First-principles data

Calculations on IrAgZn4Si2 (P-6m2) (on the lattice of IrRhZn4Si2) with DFT (LDA) yield a DOS within ~0.2 eV of EF of 0.251 states/eV per atom.
Calculations on cinnabar-type HgSe with hybrid DFT (HSE06) yield a calculated energy band gap of 2.10 eV. Experiment gives HgSe (F-43m) a band gap of 0.0 eV (zero-gap material).
With DFT (PBEsol), we obtain for HgZn3Te4 (P-43m) a volume of 29.4 Å³ per atom.
Calculations on LaZrGe (P4/nmm) with hybrid DFT (HSE06) yield a heat of formation of -0.74 eV per atom.